Simulation summary

Q: What does r²SCAN+SOC give for rhombohedral Sr$_2$Ca$_2$MgIn$_3$ [R3m, rhombohedral]?
A: The theoretical band-gap energy is 0.0 eV.

Task: estimate the HSE06 result for the hexagonal YAlSi (10$\bar{1}$0) surface [P$\bar{6}$2m, hexagonal] (film 12.1 angstroms in thickness).
Answer: theoretical band-gap energy 0.0 eV

Q: What does HISS give for tetragonal Ba$_3$LaAg$_4$ [P4/mmm, tetragonal]?
A: The theoretical band-gap energy is 0.0 eV.

Task: estimate the vdW-DF2 result for tetragonal LaCu$_2$P$_2$ [P4/nmm, tetragonal].
Answer: theoretical band-gap energy 0.0 eV

Task: estimate the vdW-DF2 result for the (10-11) surface of RuRh [P-3m1] (9.0 Å film).
Answer: theoretical band-gap energy 0.0 eV

Task: estimate the HSE06+D3(BJ) result for the monoclinic LaCO (010) surface [C2/m, monoclinic] (film 7.9 angstroms in thickness).
Answer: theoretical band-gap energy 4.2 eV

Task: estimate the r²SCAN result for a (100) film of BaPdGe$_3$ (roughly 9 angstroms thick).
Answer: theoretical band-gap energy 0.0 eV

Task: estimate the HSE06 result for the (11$\bar{2}$0) surface plane of rhombohedral MgZrO$_3$ (magnesium zirconate) [R$\bar{3}$, rhombohedral] (film 8.0 angstroms in thickness).
Answer: theoretical band-gap energy 5.0 eV

Q: What does mTASK give for Ca3IrO6 [R-3] (remark: doubtful: the cells may be in different spin or electronic states, so their differences needn't come from the stated change)?
A: The theoretical band-gap energy is 0.0 eV.

Task: estimate the WC result for the cubic Mn$_3$Rh (111) surface [Pm$\bar{3}$m, cubic] (film 4.1 angstroms in thickness).
Answer: theoretical band-gap energy 0.0 eV

Task: estimate the HSE06 result for tetragonal U$_2$Fe$_2$Sn [P4/mbm, tetragonal].
Answer: theoretical band-gap energy 0.0 eV

Q: What does LDA give for a sheet of monoclinic Zr$_2$TiSe$_3$Te$_3$ [Cm, monoclinic] (1-layer slab)?
A: The theoretical band-gap energy is 0.0 eV.

Task: estimate the HSE06 result for a (010) film of MgPd$_3$P (around 8 Å in thickness, indices relative to the ordered structure's axes, outermost Mg exchanged for Zn).
Answer: theoretical band-gap energy 0.0 eV

Task: estimate the PBEsol+D3(BJ) result for orthorhombic ordered AlP$_{0.5}$Sb$_{0.5}$ [Pmn2$_1$, orthorhombic].
Answer: theoretical band-gap energy 0.4 eV

Q: What does HSE06 give for the orthorhombic Zr$_2$Co$_2$Al (100) surface [Immm, orthorhombic] (film 8.0 angstroms in thickness)?
A: The theoretical band-gap energy is 0.0 eV.

Q: What does MS1 give for Sr3Ga2O6 [I4/mmm]?
A: The theoretical band-gap energy is 1.6 eV.

Q: What does HSE06 give for a sheet of MoNCl3 [P-1] (2 layers)?
A: The theoretical band-gap energy is 2.8 eV.

Q: What does HSE06 give for orthorhombic CoRh$_3$Cu$_4$Al$_8$ [Imm2, orthorhombic]?
A: The theoretical band-gap energy is 0.0 eV.

Task: estimate the LDA result for the rhombohedral Ba$_2$PtCuZn$_6$ (11$\bar{2}$0) surface [R$\bar{3}$m, rhombohedral] (film 9.9 angstroms in thickness).
Answer: theoretical band-gap energy 0.0 eV

Task: estimate the BEEF-vdW result for CoV2Se4 [C2/m].
Answer: theoretical band-gap energy 0.0 eV

Q: What does HISS give for SnAu2F8 [P-1]?
A: The theoretical band-gap energy is 3.8 eV.

Task: estimate the HSE06 result for the orthorhombic Cs$_2$AgCuO$_4$ (010) surface [Amm2, orthorhombic] (film 13.0 angstroms in thickness).
Answer: theoretical band-gap energy 2.6 eV

Task: estimate the SG4 result for the orthorhombic Zn$_2$ZrGe$_2$ (110) surface [Cmcm, orthorhombic] (film 11.2 angstroms in thickness).
Answer: theoretical band-gap energy 0.0 eV

Task: estimate the HSE06 result for the rhombohedral ordered Hf$_{0.5}$Zr$_{0.5}$Cu$_3$ (11$\bar{2}$0) surface [R$\bar{3}$, rhombohedral] (film 7.4 angstroms in thickness).
Answer: theoretical band-gap energy 0.0 eV

Q: What does HISS+SOC give for triclinic ReWCr$_{10}$ [P$\bar{1}$, triclinic]?
A: The theoretical band-gap energy is 0.0 eV.

Task: estimate the N12-SX result for the (001) surface plane of monoclinic CdGeO$_3$ (cadmium metagermanate) [C2/c, monoclinic] (film 7.9 angstroms in thickness).
Answer: theoretical band-gap energy 2.7 eV

Q: What does HSE06 give for the rhombohedral IrNi (10$\bar{1}$0) surface [R$\bar{3}$m, rhombohedral] (film 5.3 angstroms in thickness)?
A: The theoretical band-gap energy is 0.0 eV.

Q: What does HSE06 give for the tetragonal MoIr$_8$ (100) surface [I4/mmm, tetragonal] (film 4.1 angstroms in thickness)?
A: The theoretical band-gap energy is 0.0 eV.

Q: What does DD-RSH-CAM give for monoclinic ordered CdSiSb$_{0.5}$P$_{0.5}$As [C2, monoclinic]?
A: The theoretical band-gap energy is 1.1 eV.

Q: What does BLYP give for the cubic ordered Mg$_{0.5}$Zn$_{0.5}$Ag (110) surface [Fm$\bar{3}$m, cubic] (film 6.8 angstroms in thickness)?
A: The theoretical band-gap energy is 0.0 eV.

Q: What does PBEsol give for the tetragonal Pt$_4$Cu$_5$ (100) surface [I4/mmm, tetragonal] (film 3.9 angstroms in thickness)?
A: The theoretical band-gap energy is 0.0 eV.

Task: estimate the HSE06 result for a (11-20) film of HgZn$_2$S$_3$ (around 8 Å in thickness, indices relative to the ordered structure's axes, outermost S exchanged for Te).
Answer: theoretical band-gap energy 2.7 eV